{"formula": "TiSi2", "sg": "Fddd", "case": "Cd on Ti's site, rich limits set by the pure elements or spontaneous vacancies, ignoring other compounds", "xc": "PBEsol on r2SCAN geometries", "remark": "not checked against measurements", "solution energy (Ti-rich, Cd from bulk Cd) [eV]": 4.05, "solution energy (Si-rich, Cd from bulk Cd) [eV]": 2.05}
{"formula": "ZrSiO4 (zirconium silicate)", "sg": "#141", "case": "missing Zr atom (VZr), charge -1, spin 1/2, about C1 symmetry, nucleus: Si with 4 O at 1.61 to 1.70 Å, 1.7 Å from the atom with the most spin", "xc": "PBEsol on HSE06 geometries", "remark": "this charge is never the stable one; the state is in doubt; the isotropic part lacks core polarization", "isotropic ²⁹Si hyperfine coupling a [MHz]": 27.8, "axial ²⁹Si hyperfine coupling b (A∥ = a + 2b) [MHz]": -0.68}
{"formula": "tetragonal barium titanate", "sg": "#99", "case": "Cu incorporated on the Ti sublattice (CuTi)", "xc": "DD-RSH-CAM", "remark": "the perfect host is probably unstable at 0 K; a further charge may be stable; this method missed its lab check", "highest stable charge [e]": 1}
{"formula": "cubic Sc2O3", "sg": "Ia-3", "case": "Al on Sc's site next to N on O's site, charge +4, C1 symmetry, further mode above the host's phonon bands: the only one, largest on an O with 4 Sc as neighbours", "xc": "DFT (r2SCAN)", "harmonic wavenumber [cm-1]": 721}
{"formula": "zinc-blende gallium phosphide", "sg": "#216", "case": "Bi incorporated on the Ga sublattice (BiGa)", "xc": "r2SCAN with HSE06 band edges", "highest stable charge [e]": 2, "lowest stable charge [e]": 0.00}
{"formula": "hydroxylated α-Al2O3(0001), with 15.3 bridging OH per nm²", "case": "band of the antisymmetric Si-O stretch of O bonded to C and Si (one mode per cell) at the reacting site after the step O-H* + SiPh(OMe)3 → O-SiPh(OMe)2* + MeOH, 1.4 nm² cell", "xc": "DFT (PBEsol)", "remark": "the product may have lower forms", "mean length of the stretching bonds [Å]": 1.665}
{"formula": "dehydroxylated α-quartz SiO2(0001) with siloxane bridges", "case": "etch step (*O)2SiF2 + HF(g) → (*O)SiF3 + *OH (HF breaking the Si-O back bond; once the site has reacted with 2 HF), 1.44 nm² cell", "xc": "r2SCAN+rVV10", "remark": "one edge is a state of the slab's back", "highest occupied level of the slab (before the step, relative to vacuum) [eV]": -8.85, "lowest unoccupied level of the slab (before the step, relative to vacuum) [eV]": -2.51}
{"formula": "substitutional Cl on the Si site at the Si-terminated CoSi2(111)/Ti(0001) coincidence interface", "case": "substituting on the most open Si site, one solute atom per 0.86 nm², matched at 7:12 surface cells, rotated by 10.9°, Ti strained by -2.2% and -2.2%", "xc": "DFT (r2SCAN)", "remark": "not checked against measurements; an idealized interface, with no sites tried inside the Ti; the partner has distorted; the host has moments that may be an artifact; the interface was relaxed in a higher electronic state", "segregation energy from a substitutional site in bulk CoSi2 (negative if bound) [eV]": 0.20}
{"formula": "adsorbate-free Ru (0001) facet", "case": "surface Ru atom (bonded to H and 9 Ru, and to C of the adsorbate; level with the adsorbate-free surface's top heavy atom; one of 2 alike) beside intact adsorbed NiCp2, coverage 0.99 per nm²", "xc": "r2SCAN on r2SCAN+rVV10 geometries", "remark": "partly dissociated, with a bond stretched by over 18%", "Bader charge of Ru (ground state) [e]": 0.02, "Bader charge of Ru (with the core hole, counting its charge) [e]": -0.26}
{"formula": "SiH2I2 on clean MgO(100)", "case": "coverage 0.71 per nm², intact", "xc": "HSE06-D3//r2SCAN+rVV10", "remark": "not checked against measurements", "adsorption energy (negative if bound) [eV]": -2.00}
{"formula": "Ga-Zn-O in the amorphous phase (Ga:Zn at. ratio 1:2)", "case": "O atom (bonded to 2 Ga and 2 Zn; 3.63 Å from the defect) at an O vacancy holding one H (charge -1; as H on metal; the missing O was bonded to 1 Ga and 2 Zn; nearest metals Zn at 1.5 Å, Ga at 1.6 Å, Zn at 1.9 Å, Ga at 3.2 Å and Zn at 3.2 Å)", "xc": "DFT (r2SCAN)", "remark": "such values missed their lab check; a learned potential made the glass; metals trap two of the electrons, and in HSE06 such forms are almost never as stable as charge +1; the sign means little, as η is near 1", "quadrupole coupling C_Q of ¹⁷O [MHz]": -1.81, "field-gradient asymmetry η": 0.97}
{"formula": "a single Co adatom on Cu(100) with Au in a quarter of its top layer", "xc": "transition-state theory on r2SCAN+rVV10", "remark": "not checked against measurements; the added element's arrangement is assumed", "rate per path of hopping in the easiest direction (25 °C) [s⁻¹]": 36, "rate per path of hopping in the easiest direction (100 °C) [s⁻¹]": 5900, "rate per path of hopping in the easiest direction (250 °C) [s⁻¹]": 2e+06, "rate per path of hopping in the easiest direction (400 °C) [s⁻¹]": 4.9e+07}
{"formula": "GaAs (F-43m) at a substitutional Hf doping level of 3.4×10²⁰ cm⁻³ (Ga-site dopant fraction x = 1.56%)", "case": "periodic array of neutral dopants, at the undoped r2SCAN lattice, no spin-orbit coupling", "xc": "LAK on r2SCAN geometries", "remark": "not checked against measurements", "mean energy of the majority-spin Hf d level in the conduction band (above the valence band edge) [eV]": 1.51, "bottom of the majority-spin Hf d level in the conduction band (above the valence band edge) [eV]": 1.38, "top of the majority-spin Hf d level in the conduction band (above the valence band edge) [eV]": 1.61, "filling of the majority-spin Hf d level in the conduction band [%]": 47, "share on Hf of the majority-spin Hf d level in the conduction band [%]": 63}
{"formula": "Ti2AlN", "sg": "#194", "case": "vacancy-assisted Zn migration, on Al's site, paired with a vacancy of Al", "xc": "optB86b-vdW on r2SCAN geometries", "remark": "not checked against measurements", "solute-vacancy binding energy (positive if they attract) [eV]": -0.04}
{"formula": "hydroxylated monoclinic HfO2 (-111) facet with 2.3 terminal OH and 2.3 μ-OH groups per nm²", "case": "C atom (bonded to O and Co; C-O 1.14 Å, C-Co 1.78 Å) of intact adsorbed Co(CO)3(NO), coverage 0.76 per nm²", "xc": "PBEsol ΔSCF on r2SCAN+rVV10 geometries", "remark": "not checked against measurements; a bond of the surface opens; less sure, as electrons probably drifted into a level that the hole pulls down", "core-level C 1s binding-energy shift (relative to C bonded to O and Co in gaseous Co(CO)3(NO)) [eV]": -1.97}
{"formula": "In-Zn-O in the amorphous phase (In:Zn at. ratio 1:5)", "case": "Zn atom (bonded to 4 O; to 3 O without the defect; 2.53 Å from the defect) at interstitial H (charge -1; as a hydroxyl; nearest metals Zn at 2.3 Å, Zn at 2.5 Å, Zn at 2.5 Å, Zn at 2.5 Å and In at 2.8 Å)", "xc": "DFT (r2SCAN)", "remark": "such values missed their lab check; a learned potential made the glass; it may ionize in a larger cell; metals trap two of the electrons, and in HSE06 such forms are almost never as stable as charge +1; includes a lasting rearrangement of the glass; the sign means little, as η is near 1", "quadrupole coupling C_Q of ⁶⁷Zn [MHz]": -24.3, "field-gradient asymmetry η": 0.98}